Computed values

| formula | case | method | remark | result |
|---|---|---|---|---|
| wz-AlN with a cation-site La concentration of 8.33% | (0001) film at +2% biaxial strain, one quasi-random Al44La4N48 cell, single domain | r²SCAN+rVV10 | this method missed its lab check | substrate-clamped piezoelectric constant d$_{33}$,f in the out-of-plane direction 6.56 pm/V |
| wz-GaN with a cation-site B concentration of 16.7% | (0001) film at -2% biaxial strain, one quasi-random Ga40B8N48 cell, single domain | GGA-PBEsol | the same calculation in r2SCAN+rVV10 missed its lab check | substrate-clamped piezoelectric constant d$_{33}$,f in the out-of-plane direction -0.38 pm/V |
| polar orthorhombic (Pca21) ZrO2 with In on 6.25% of the cation sites and compensating vacancies on 1.56% of the O sites | (001) film at +2% biaxial strain, one quasi-random Zr30In2O63 cell, single domain, axis 1 the long one and 3 along the polarization as counted from fluorite | r²SCAN | not checked against measurements | substrate-clamped piezoelectric constant d$_{33}$,f in the out-of-plane direction -5.42 pm/V |
| Pca2₁ Hf$_{0.5}$Zr$_{0.5}$O$_{2}$ with 6.25% Sr on cation sites, compensated by vacancies on 3.12% of O sites | (001) film at 0% biaxial strain, one quasi-random Hf15Zr15Sr2O62 cell, single domain, axis 1 the long one and 3 along the polarization as counted from fluorite | DFT-LDA | not checked against measurements | substrate-clamped piezoelectric constant d$_{33}$,f in the out-of-plane direction -4.55 pm/V |
| wurtzite AlN with Sc on 33.3% of the cation sites | (0001) film at -1% biaxial strain, one quasi-random Al32Sc16N48 cell, single domain | r²SCAN+rVV10 | not checked against measurements | substrate-clamped piezoelectric constant d$_{33}$,f in the out-of-plane direction 9.13 pm/V |
| Mg/Ti co-substituted wurtzite Al$_{0.67}$Sc$_{0.33}$N with cation-site fractions of 8.33% Mg and 8.33% Ti | stress-free, one quasi-random Al24Sc16Ti4Mg4N48 cell, single domain | r²SCAN+rVV10 | this method missed its lab check; functionals disagree widely | effective thin-film piezoelectric constant d33,f, clamped in plane, along c 22.84 pm/V |
| wurtzite AlN with Ca on 8.33% of the cation sites and Ti on 8.33% of the cation sites | (0001) film at -3% biaxial strain, one quasi-random Al40Ca4Ti4N48 cell, single domain | r²SCAN+rVV10 | this method missed its lab check | substrate-clamped piezoelectric constant d$_{33}$,f in the out-of-plane direction 2.80 pm/V |
| Pca2₁ Hf$_{0.5}$Zr$_{0.5}$O$_{2}$ with 6.25% Al on cation sites, compensated by vacancies on 1.56% of O sites | (111) film at +2% biaxial strain, one quasi-random Hf15Zr15Al2O63 cell, single domain, axis 1 the long one and 3 along the polarization as counted from fluorite | r²SCAN | not checked against measurements | substrate-clamped piezoelectric constant d$_{33}$,f in the out-of-plane direction 2.47 pm/V |
| wz-AlN with a cation-site In concentration of 16.7% | (0001) film at -3% biaxial strain, one quasi-random Al40In8N48 cell, single domain | r²SCAN | the same calculation in r2SCAN+rVV10 missed its lab check | substrate-clamped piezoelectric constant d$_{33}$,f in the out-of-plane direction 1.99 pm/V |
| wz-Al$_{0.67}$Sc$_{0.33}$N with a cation-site Ga concentration of 16.7% | (0001) film at -2% biaxial strain, one quasi-random Al24Sc16Ga8N48 cell, single domain | r²SCAN | the same calculation in r2SCAN+rVV10 missed its lab check | substrate-clamped piezoelectric constant d$_{33}$,f in the out-of-plane direction 5.65 pm/V |
| wz-GaN with a cation-site In concentration of 33.3% | (0001) film at +2% biaxial strain, one quasi-random Ga32In16N48 cell, single domain | DFT-LDA | the same calculation in r2SCAN+rVV10 missed its lab check | substrate-clamped piezoelectric constant d$_{33}$,f in the out-of-plane direction 4.23 pm/V |
| ZrO$_{2}$ in space group Pca2₁ (No. 29) | (111) film at +3% biaxial strain, single domain, axis 1 the long one and 3 along the polarization as counted from fluorite | r²SCAN+rVV10 | not checked against measurements | substrate-clamped piezoelectric constant d$_{33}$,f in the out-of-plane direction 0.80 pm/V |
| wz-GaN with a cation-site Y concentration of 8.33% | (0001) film at +2% biaxial strain, one quasi-random Ga44Y4N48 cell, single domain | GGA-PBEsol | the same calculation in r2SCAN+rVV10 missed its lab check | substrate-clamped piezoelectric constant d$_{33}$,f in the out-of-plane direction 4.97 pm/V |
| Hf$_{0.5}$Zr$_{0.5}$O$_{2}$:(Al,W) in the polar Pca2₁ phase, on 12.5% and 6.25% of cation sites respectively | stress-free, one quasi-random Hf13Zr13Al4W2O64 cell, single domain, axis 1 the long one and 3 along the polarization as counted from fluorite | DFT-LDA | not checked against measurements | effective thin-film piezoelectric constant d33,f, clamped in plane, along c -6.20 pm/V |
| O-deficient orthorhombic Pca2_1 HfO$_{2}$ with uncompensated vacancies on 1.56% of the O sites | (001) film at +2% biaxial strain, Hf32O63 cell, single domain, axis 1 the long one and 3 along the polarization as counted from fluorite | DFT-LDA | not checked against measurements | substrate-clamped piezoelectric constant d$_{33}$,f in the out-of-plane direction -6.21 pm/V |
| polar orthorhombic (Pca21) Hf0.5Zr0.5O2 with Ce on 12.5% of the cation sites | (111) film at +2% biaxial strain, one quasi-random Hf14Zr14Ce4O64 cell, single domain, axis 1 the long one and 3 along the polarization as counted from fluorite | DFT-LDA | not checked against measurements | substrate-clamped piezoelectric constant d$_{33}$,f in the out-of-plane direction -0.42 pm/V |
| Hf$_{0.5}$Zr$_{0.5}$O$_{2}$ in space group Pca2₁ (No. 29) | (111) film at -3% biaxial strain, one quasi-random Hf16Zr16O64 cell, single domain, axis 1 the long one and 3 along the polarization as counted from fluorite | r²SCAN+rVV10 | not checked against measurements | substrate-clamped piezoelectric constant d$_{33}$,f in the out-of-plane direction -3.88 pm/V |
| polar orthorhombic (Pca21) Hf0.5Zr0.5O2 with Ce on 6.25% of the cation sites | (111) film at +3% biaxial strain, one quasi-random Hf15Zr15Ce2O64 cell, single domain, axis 1 the long one and 3 along the polarization as counted from fluorite | r²SCAN | not checked against measurements | substrate-clamped piezoelectric constant d$_{33}$,f in the out-of-plane direction -0.72 pm/V |
| wurtzite AlN with Ca on 16.7% of the cation sites and Ti on 16.7% of the cation sites | (0001) film at -1% biaxial strain, one quasi-random Al32Ca8Ti8N48 cell, single domain | GGA-PBEsol | the same calculation in r2SCAN+rVV10 missed its lab check | substrate-clamped piezoelectric constant d$_{33}$,f in the out-of-plane direction 5.83 pm/V |
| Pca2₁ HfO$_{2}$ with 3.12% Be on cation sites, compensated by vacancies on 1.56% of O sites | (001) film at -2% biaxial strain, one quasi-random Hf31BeO63 cell, single domain, axis 1 the long one and 3 along the polarization as counted from fluorite | r²SCAN | not checked against measurements | substrate-clamped piezoelectric constant d$_{33}$,f in the out-of-plane direction -2.30 pm/V |
| wurtzite ZnO doped with Y (8.33% of cation sites), charge-compensated by cation vacancies (4.17% of cation sites) | stress-free, one quasi-random Zn42Y4O48 cell, single domain | GGA-PBEsol | the same calculation in r2SCAN+rVV10 missed its lab check; functionals disagree widely | effective thin-film piezoelectric constant d33,f, clamped in plane, along c 5.67 pm/V |
| wurtzite Al0.75Sc0.25N with Y on 8.33% of the cation sites | (0001) film at +2% biaxial strain, one quasi-random Al32Sc12Y4N48 cell, single domain | GGA-PBEsol | the same calculation in r2SCAN+rVV10 missed its lab check | substrate-clamped piezoelectric constant d$_{33}$,f in the out-of-plane direction 19.50 pm/V |
| Mg/Hf co-substituted wurtzite GaN with cation-site fractions of 16.7% Mg and 16.7% Hf | (0001) film at +2% biaxial strain, one quasi-random Ga32Mg8Hf8N48 cell, single domain | DFT-LDA | the same calculation in r2SCAN+rVV10 missed its lab check | substrate-clamped piezoelectric constant d$_{33}$,f in the out-of-plane direction 12.15 pm/V |
| Pca2₁ Hf$_{0.5}$Zr$_{0.5}$O$_{2}$ with 12.5% Sc on cation sites, compensated by vacancies on 3.12% of O sites | (001) film at 0% biaxial strain, one quasi-random Hf14Zr14Sc4O62 cell, single domain, axis 1 the long one and 3 along the polarization as counted from fluorite | r²SCAN+rVV10 | not checked against measurements; functionals disagree widely | substrate-clamped piezoelectric constant d$_{33}$,f in the out-of-plane direction -1.02 pm/V |